BaSr2In2As4 (space group C2/m)
functional: HSE
calculated minimum direct band gap: 0.56 eV
calculated fundamental gap including spin–orbit effects: 0.42 eV

Rb<sub>2</sub>KCrF<sub>6</sub> (space group I4/m)
functional: HSE
calculated minimum direct band gap: 5.84 eV

FrLi<sub>5</sub>(BO<sub>3</sub>)<sub>2</sub> (space group C2/c)
functional: HSE
calculated minimum direct band gap: 4.85 eV
calculated fundamental gap including spin–orbit effects: 4.85 eV
calculated minimum direct band gap with spin-orbit coupling: 4.85 eV

Rb<sub>3</sub>Dy<sub>3</sub>TeS<sub>8</sub> (space group R-3m)
functional: HSE
remark: 4f levels left out
calculated minimum direct band gap: 2.64 eV
calculated fundamental gap including spin–orbit effects: 2.43 eV
calculated minimum direct band gap with spin-orbit coupling: 2.57 eV

Tl<sub>2</sub>GaBr<sub>3</sub> (space group Immm)
functional: HSE
calculated minimum direct band gap: 2.36 eV
calculated fundamental gap including spin–orbit effects: 2.19 eV
calculated minimum direct band gap with spin-orbit coupling: 2.19 eV

cubic ye'elimite (Ca<sub>4</sub>Al<sub>6</sub>O<sub>12</sub>(SO<sub>4</sub>))
functional: HSE
calculated minimum direct band gap: 6.56 eV
calculated fundamental gap including spin–orbit effects: 6.46 eV

Pb<sub>2</sub>CuUS<sub>5</sub> (space group Cmc2<sub>1</sub>)
functional: r²SCAN
calculated minimum direct band gap: 0.51 eV
calculated fundamental gap including spin–orbit effects: 0.33 eV

C<sub>8</sub>H<sub>16</sub> (space group P2<sub>1</sub>/c)
functional: r2SCAN+rVV10
calculated minimum direct band gap: 6.85 eV

C<sub>7</sub>H<sub>10</sub>NO<sub>6</sub>P (space group P-1)
functional: HSE
calculated minimum direct band gap: 4.74 eV
calculated fundamental gap including spin–orbit effects: 4.68 eV

Pb<sub>2</sub>SCl<sub>2</sub> (space group P-3m1)
functional: HSE
calculated minimum direct band gap: 2.33 eV
calculated fundamental gap including spin–orbit effects: 1.84 eV
calculated minimum direct band gap with spin-orbit coupling: 1.84 eV

MnHfSe<sub>4</sub> (space group P2/m)
functional: HSE
calculated minimum direct band gap: 0.47 eV

Ag<sub>2</sub>Be<sub>2</sub>F<sub>7</sub> (space group C2/m)
functional: HSE
calculated minimum direct band gap: 0.74 eV